Simulation summary

compound	case	theory	remark	result
amorphous HfO2 with 6.7 OH/nm²	H2O adsorbed on a full inhibitor layer of 3-hexyne (bound by hexyne + H* → C6H11*; 2.5 per nm²), A = 1.19 nm², P = 10 Pa	transition-state theory on HSE06-D3(BJ)//r2SCAN+rVV10	r2SCAN+rVV10 missed its lab check on layers' densities and losses; one patch of a glass that a learned potential made	log10(θ) at adsorption-desorption equilibrium for the intact molecule, 250 °C, reactions ignored -4.3
amorphous SiO2 with 4.1 Si-CH3 per nm²	RuO4 adsorbed, 1.45 nm² cell, gas at 10 Pa	transition-state theory on optB88-vdW//r2SCAN+rVV10	not checked against measurements; a lower, reacted state exists; one patch of a glass that a learned potential made; the slab may have a lower form	log10(θ) at adsorption-desorption equilibrium for the intact molecule, 250 °C, reactions ignored -5.8
amorphous Al2O3 with 7.2 OH per nm²	Mo(CO)6 adsorbed on a full inhibitor layer of methanesulfonic acid (bound by MeSO3H + OH* → CH3SO3* + H2O; 3.6 per nm²), less one molecule per cell,, 1.11 nm² cell, gas at 10 Pa	transition-state theory on r2SCAN+rVV10	not checked against measurements; one patch of a glass that a learned potential made; the slab has a lower form; with estimated vibrations	log10(θ) at adsorption-desorption equilibrium for the intact molecule, 250 °C, reactions ignored -6.1
bare Ru(0001)	dichlorobis(cyclopentadienyl)hafnium adsorbed on a full inhibitor layer of bis(dimethylamino)dimethylsilane (bound by SiMe2(NMe2)2 → SiC6H17N2* + ½ H2; 1.9 per nm²), 1.57 nm² cell, gas at 10 Pa	transition-state theory on optB88-vdW//r2SCAN+rVV10	not checked against measurements; with estimated vibrations	log10(θ) at adsorption-desorption equilibrium for the intact molecule, 250 °C, reactions ignored -6.9
amorphous Si3N4 with 4.3 NH2 and 4.3 NH per nm²	trichloro(cyclopentadienyl)hafnium adsorbed on a full inhibitor layer of acetic acid (bound by AcOH + NH2* → C2H3O2* + NH3; 4.3 per nm²), 1.16 nm² cell, gas at 10 Pa	transition-state theory on rev-vdW-DF2//r2SCAN+rVV10	not checked against measurements; one patch of a glass that a learned potential made; the slab has a lower form; with estimated vibrations	log10(θ) at adsorption-desorption equilibrium for the intact molecule, 250 °C, reactions ignored -9.9
bare W(110)	MoO2Cl2 adsorbed on a full inhibitor layer of aniline (bound by aniline → C6H6N* + ½ H2; 2.0 per nm²), 1.48 nm² cell, gas at 10 Pa	transition-state theory on rev-vdW-DF2//r2SCAN+rVV10	not checked against measurements; with estimated vibrations	log10(θ) at adsorption-desorption equilibrium for the intact molecule, 400 °C, reactions ignored 0.0
bare Mo(110) slab	MoO2Cl2 adsorbed on a full inhibitor layer of butylphosphonic acid (bound by BuPO3H2 → PC4H10O3* + ½ H2; 5.9 per nm²), A = 1.54 nm², P = 10 Pa	transition-state theory on optB88-vdW//r2SCAN+rVV10	not checked against measurements; the adsorbed precursor is ionized, so this holds only at about one per cell; with estimated vibrations	log10(θ) at adsorption-desorption equilibrium for the intact molecule, 400 °C, reactions ignored -7.4
clean (100)-oriented TiN surface	MoCl5 adsorbed on a full inhibitor layer of ethanol (bound by EtOH → C2H5O* + ½ H2; 6.7 per nm²), A = 1.78 nm², P = 10 Pa	transition-state theory on optB88-vdW//r2SCAN+rVV10	not checked against measurements; each molecule is taken to wait as the bound ion; the adsorbed precursor is ionized, so this holds only at about one per cell; with estimated vibrations	log10(θ) at adsorption-desorption equilibrium for the intact molecule, 400 °C, reactions ignored -2.7
bare Cu(111)	(cyclopentadienyl)tris(dimethylamido)hafnium adsorbed on a full inhibitor layer of methanethiol (bound by MeSH → CH3S* + ½ H2; 6.1 per nm²), 1.48 nm² cell, gas at 10 Pa	transition-state theory on r2SCAN+rVV10	not checked against measurements; with estimated vibrations	log10(θ) at adsorption-desorption equilibrium for the intact molecule, 250 °C, reactions ignored -8.9